First-principles data

- Al3BN6Sc2 (space group Cm, monoclinic): DFT-PBE CBM effective mass 0.81 m_0
- ordered Zn0.5Cd0.5O (space group P4/mmm, tetragonal), +1.2% (100) biaxial strain: DFT (LDA) D(E) averaged from about 0.2 eV below to about 0.2 eV above EF 0.109 states/eV per atom, E_strain 2.694 meV/atom, mean in-plane stress σ∥ (positive = tensile) 3.193 GPa
- AgCu2Sn (space group Pmn2_1, orthorhombic), +0.5% (001) biaxial strain: DFT-PBEsol average volume per atom 15.4 Å³ per atom
- HfVSe4, sheet, +0.5% uniaxial strain along a shortest lattice vector: DFT-PBEsol cell length a 3.531 Å, unit cell dimension b 6.097 Å, ⟨dNN⟩ 2.541 Å, thickness d from the bottommost to the topmost atom 3.221 Å, d_min(Hf–first shell) 2.628 Å, maximum first-shell Hf–neighbour separation r_max 2.628 Å
- SnHgZnTe3 (space group Cm): DFT-r2SCAN avg. NN distance at the Sn site (4 neighbors) 3.093 Å
- NbSiC2 (space group P3m1), -2% biaxial strain in the (0001) plane: DFT-PBE (remark: doubtful: the average over energy may be far from the value at the Fermi level itself, and can even change the other way) D(E) averaged from about 0.4 eV below to about 0.4 eV above EF 0.340 states/eV per atom
- ordered W0.5Mo0.5O3, two-dimensional structure, uniaxial strain of +2% in the sheet plane, transverse to the shortest primitive vector: WC calculated minimum direct band gap 2.548 eV
- CrNW (space group P4/nmm, tetragonal): RPBE (remark: doubtful: it includes the strain energy of another functional's geometry) formation energy -0.02 eV/atom
- Ge2PbSi (space group P-4m2, tetragonal), same cell size and shape as SnSiGe2: DFT-PBEsol lowest optical phonon frequency at Γ (imaginary shown as negative) 35.63 cm-1
- O9Pb3SnTi2 (space group Cm, monoclinic): MACE-MPA-0 (machine-learned potential) formation energy -2.17 eV/atom
- MoSe6Te2W3 (space group Pmm2, orthorhombic), uniaxial ε_[001] = +2%, ε⊥ = 0: DFT (LDA) (remark: doubtful: the k-points may have missed a band edge, or a crossing of bands) CBM effective mass 0.63 m_0
- InO3Sc (space group R32, rhombohedral): DFT (LDA) average volume per atom 11.9 Å³ per atom